Simulation summary

Within BLYP, a (11-20) slab of TaNbC2 (P-6m2) (7.4 Å thin film) is found to have a computed Eg of 0.00 eV.
Within DFT-PBEsol, CoCuO4 (Cmmm) (remark: doubtful) is found to have a formation energy per atom of -0.62 eV/atom.
A (110) slab of CoNiAl2 (P4/mmm) (8.2 Å thin film) was studied in DFT (LDA), where its electronic density of states near the Fermi level (within about 0.2 eV) equals 0.584 states/eV per atom, its spin polarization around the Fermi energy equals 3.71 % and its largest local magnetic moment (spin contribution) equals 0.209 μB.
Within PBE+D3, Zn2GaIn3O8 (R-3m) is found to have a computed Eg of 1.30 eV.
Within rev-vdW-DF2, a W-on-Mo substitution (W_Mo) in TaNbMo2Al12 (Pmmm) (1-in-4 replacement) (remark: doubtful: it includes the strain energy of another functional's geometry) is found to have a substitutional energy of 0.47 eV.
A nanosheet of BiSbSeTe2 (R3m) (N = 3 layers) was studied in r²SCAN+D3(BJ) (remark: doubtful), where its E_vac − E_CBM equals 4.36 eV.
Within DFT (LDA), a sheet of GeSb2Se4 (R3m) (1 layer) (remark: doubtful: the gap is so narrow that the bands may be crossed or inverted) is found to have a computed direct band gap of 0.382 eV.
Within HSE03, a sheet of Al3In2GaSe6 (remark: doubtful) is found to have an E_vac − E_CBM of 3.57 eV.
Within optB88-vdW, the (001) surface of Hf3TiO8 (Immm) (10.1 Å film) (remark: doubtful: it includes the strain energy of another functional's geometry) is found to have a specific surface energy of 1.32 J/m2.
Within DFT (LDA), a (110) slab of Mn3Al (Fm-3m) (8.1 Å thin film) (remark: not the ground state; doubtful: it includes the strain energy of another functional's geometry) is found to have a specific surface energy of 2.75 J/m2.
Within DFT-PBE, Ti2CN (R-3m) is found to have an electronic density of states near the Fermi level (within about 0.4 eV) of 0.333 states/eV per atom.
A neutral missing H atom (v_H) in fcc NiH (supercell of 32 atoms, under hydrogen-rich conditions) was studied in PET-OMat-S (machine-learned potential), where its E_form equals 0.17 eV.
The (010) surface of Pt2Si (Pnma) (5.5 Å film) was studied in DFT-PBEsol, where its mean nearest-neighbour distance equals 2.370 Å, its slab thickness between the outermost nuclei equals 3.738 Å and its separation of the closest pair of atoms equals 2.340 Å.
A (110) slab of Sc3InAlN5 (I4mm) (8.9 Å thin film) was studied in DFT-PBEsol, where its computed Eg equals 0.86 eV.
Within DFT-r2SCAN, an As-on-S substitution (As_S) in cinnabar (HgS) (P3_221) (1-in-12 replacement) is found to have a net spin magnetization integrated over the cell of 0.999 μB and a largest local magnetic moment (spin contribution) of 0.344 μB.
A neutral Mn vacancy (12-fold site) in W3Mn3C (Fd-3m) (28-atom cell) was studied in DFT-PBEsol, where its average outward displacement of the defect's nearest neighbors equals -0.023 Å and its largest atomic shift in the host crystal equals 0.088 Å.